Calculated properties

formula; space group; system; method; remark; result
AgHg₂AlS₄; I4̄2m; (100)-oriented surface, 14.4 Å thick; HISS; -; electron affinity 4.93 eV
Mn₂Cr₃AlSe₈; R3̄m; -; PBEsol+DMFT; -; "largest lasting moment of a d shell in the paramagnet 4.775 μB; largest instantaneous moment of a d shell 4.800 μB"
Ga₄TeS₃; Cm; -; PBEsol+D3(BJ); doubtful: it includes the strain energy of another functional's geometry; formation energy -0.55 eV/atom
AuAlS₂; P4₂/m; (101)-oriented surface, 16.7 Å thick; PBEsol+D3(BJ); -; electron affinity 3.75 eV
HPN₂; P2₁2₁2₁; (100)-oriented surface, 9.3 Å thick; PBEsol; -; ionization potential 5.94 eV
PdCu₂Au₂; C2/m; -; rMS-RPBEl; -; density of states within about 0.4 eV of the Fermi level 0.341 states/eV per atom
CsKNaI₃; C2/m; -; MACE-MPA-0 (machine-learned potential); -; formation energy -1.54 eV/atom
2H-tantalum disulfide; P6₃/mmc; two-dimensional crystal, 2-layer-thick film; r2SCAN; doubtful: the average over energy may be far from the value at the Fermi level itself, and can even change the other way; density of states within about 0.2 eV of the Fermi level 0.758 states/eV per atom